Y8As4PSe3 [R-3m], neutral point defect As_Se, 32 atoms per supercell; DFT-r2SCAN; mean outward NN displacement Δr around the defect -0.051 angstrom; maximum displacement of a host atom from its unrelaxed position 0.056 angstrom
Ti2V2GeSi [P4mm], neutral Ti vacancy (next to 1 Ge and 4 Si), 24-atom cell; DFT-r2SCAN; mean outward NN displacement Δr around the defect -0.062 angstrom; maximum displacement of a host atom from its unrelaxed position 0.071 angstrom
MgTaIr2 [P4/mmm], neutral Mg-on-Ir antisite, 32-atom cell; DFT-r2SCAN; mean outward NN displacement Δr around the defect 0.040 angstrom; maximum displacement of a host atom from its unrelaxed position 0.099 angstrom
Zr2TiNbN4 [P4mm], neutral N vacancy (next to 1 Ti and 5 Zr), 32-atom cell; DFT-r2SCAN; mean outward NN displacement Δr around the defect 0.025 angstrom; maximum displacement of a host atom from its unrelaxed position 0.072 angstrom